Calculations on TaNb2Mo5(100) in I4/mmm (9.0 Å film) with HSE12s yield a theoretical energy band gap of 0.00 eV.
Calculations on Ti2In3(110) in P4/m (9.5 Å film) with mBEEF yield an E_vac − EF of 4.29 eV.
With HSE06, we obtain for Cs2InBr4Cl in I4mm an average volume per atom of 42.4 Å³ per atom.
Calculations on KScTi2O6(001) in C2/c (5.9 Å film) with r2SCAN+D3(BJ)-ATM yield a surface energy of 0.59 J m⁻².
Calculations on a neutral vacancy on the Al sublattice (VAl) (next to 1 N) in Al3NP2 in P6_3mc (48-atom cell) with r²SCAN (remark: doubtful: the moment doesn't fit the electron count, so bands are partly filled on this k-mesh) yield a total spin moment per cell of 0.772 μ_B and a largest local magnetic moment (spin contribution) of 0.219 μ_B.
With LDA, we obtain for NbCoGe(11-20) in P6_3mc (4.0 Å film) an E_vac − EF of 4.55 eV.
With r²SCAN, we obtain for Sc3IrO(10-10) in R-3c (3.5 Å film) a surface energy of 1.31 J m⁻².
Calculations on the (101) surface of FeCo3Ga2 in P4/mmm (8.1 Å film) with r²SCAN (remark: doubtful: the reference from which the result counts may be unsound) yield a surface energy of 2.50 J m⁻².
Calculations on Be substituting for Fe (site 1 of 2) in Fe3O4 in Amm2 (1 in 18) with GGA-PBEsol (remark: doubtful: it relaxed to a cell whose proportions differ from the given one's by over 8%) yield a density of states within about 0.4 eV of the Fermi energy of 0.532 states/eV per atom, a DOS spin polarization near EF of 0.91 %, a total spin moment per cell of 4.075 μ_B and a largest local magnetic moment (spin contribution) of 3.552 μ_B.
With mBEEF, we obtain for neutral antisite Si on the Mo sublattice (SiMo) in ordered W0.5Mo0.5GeSi in P4/mmm (24-atom cell) a density of states within about 0.4 eV of the Fermi energy of 0.301 states/eV per atom.
With PET-MAD-S 1.6 (machine-learned potential), we obtain for a neutral Rh vacancy in Ta3V3Rh2 in R32 (32-atom cell, from the pure elements) a ΔEf of 4.48 eV.
Calculations on As9Se4S2 in P-1 with r2SCAN+D3(BJ) yield a formation enthalpy of -0.03 eV atom⁻¹.
With HSE06, we obtain for YCuO3(010) in Pbcm (12.1 Å film) an ionization energy of 6.38 eV.
With LDA, we obtain for Cs2MgBr4(100) in I4/mmm (5.4 Å film) a theoretical Eg (direct) of 4.082 eV.
Calculations on AuAg(001) in Imma (14.2 Å film) with MS-B86bl yield a density of states within about 0.2 eV of the Fermi energy of 0.293 states/eV per atom.
With vdW-DF-C09, we obtain for Re replacing Pt (RePt) in A15 Cr3Pt in Pm-3n (25% Re) a density of states within about 0.4 eV of the Fermi energy of 1.264 states/eV per atom.
With GGA-PBEsol, we obtain for Hf4Bi7Sb in I-42m a formation enthalpy of -0.14 eV atom⁻¹.
With HSE12s, we obtain for Ag5Cu(10-10) in P-3m1 (12.3 Å film) a theoretical energy band gap of 0.00 eV.
With HSE12, we obtain for InAl4As2Sb3 in Cm a theoretical Eg (direct) of 1.809 eV.
With optB86b-vdW, we obtain for W8Cr in I4/mmm a theoretical energy band gap of 0.00 eV.
Calculations on Be3HgTe4 in P-43m with LDA yield an average electron effective mass of 0.14 mₑ.
Calculations on ordered In0.8Al0.2P0.4Sb0.6 in Cm with GGA-PBEsol yield a Hill shear modulus of 25.76 GPa, a Young's modulus (Voigt–Reuss–Hill average) of 66.42 GPa, a Voigt-Reuss-Hill Poisson ratio ν_VRH of 0.289, a Vickers hardness HV from an empirical formula of 3.890 GPa, a polycrystalline longitudinal elastic wave velocity vl of 4.102 km/s and a shear sound speed (polycrystalline) of 2.234 km/s.
With r²SCAN, we obtain for Pb substituting for Pd in PdSe2 in Pa-3 (1 in 8) a density of states within about 0.4 eV of the Fermi energy of 0.533 states/eV per atom.
Calculations on WFe3(111) in Pm-3m (6.2 Å film) with LDA (VWN) (remark: doubtful: it includes the strain energy of another functional's geometry) yield a surface energy of 3.36 J m⁻².
Calculations on the (110) surface of HgSb2 in I41/amd (10.3 Å film) with HSE12s (remark: doubtful) yield a density of states within about 0.2 eV of the Fermi energy of 0.328 states/eV per atom.
Calculations on a neutral O vacancy (site 1 of 3) in CaFeTaO5 in C2/c (32-atom cell) with HSE06 yield a theoretical maximum bandgap in the neighbourhood of the Fermi energy of 1.408 eV, a theoretical occupied-unoccupied gap of 0.433 eV, a total spin moment per cell of 2 μ_B and a largest local magnetic moment (spin contribution) of 4.120 μ_B.
With r²SCAN, we obtain for a neutral vacancy on the Ni sublattice (VNi) (site 4 of 7) in CoPdNi14 in Amm2 (48-atom cell, from the pure elements) a ΔEf of 1.36 eV.
Calculations on a neutral As vacancy (next to 4 Ga) in In3Ga2As2Sb3 in Imm2 (30-atom cell) with r2SCAN+SOC yield a theoretical occupied-unoccupied gap of 0.000 eV.
Calculations on the (110) surface of Hf5NbFe4 in P4/mmm (8.8 Å film) with HSE06 yield a density of states within about 0.2 eV of the Fermi energy of 0.584 states/eV per atom.
With GGA-PBEsol, we obtain for NbRhNi2(001) in Pmmn (13.8 Å film) a density of states within about 0.2 eV of the Fermi energy of 0.678 states/eV per atom.
With HSE06, we obtain for a (11-20) film of TaMo2C (about 8 Å thick (on the ordered crystal's own axes), with Cr for the outermost Mo) a density of states within about 0.2 eV of the Fermi energy of 0.402 states/eV per atom, a DOS spin polarization near EF of -6.44 % and a largest local magnetic moment (spin contribution) of 2.732 μ_B.
With HSEsol+SOC, we obtain for NiGe (nickel monogermanide) in P4/nmm a density of states within about 0.2 eV of the Fermi energy of 0.239 states/eV per atom and a mean carrier speed at the Fermi energy of 7.877 10⁵ m/s.